| Crystal | Space group | Method | Re εr at 633 nm wavelength | Imaginary part of the dielectric function at 633 nm |
|---|---|---|---|---|
| cubic TaVWMo intermetallic | No. 216 | DFT (r2SCAN) | 2.4 | 22 |
| orthorhombic Rh3Pt2Ga3 intermetallic | No. 71 | DFT (r2SCAN) | -5.1 | 21 |